Calculated properties

Compound; Space group; Case; Functional; Mean atomic volume [Å³ per atom]
B2NP; Pmn21; at 6 GPa; GFN1-xTB (tight binding); 8.6
cesium bismuth nitride (CsBiN); C2/m; (010)-plane biaxial strain: -1%; PBEsol; 35.8
intermetallic V3Cu; Cmmm; at 20 GPa; PBEsol; 11.4
BaSrAg4Ge2Si2; Amm2; +3% biaxial strain in the (001) plane; r2SCAN; 22.4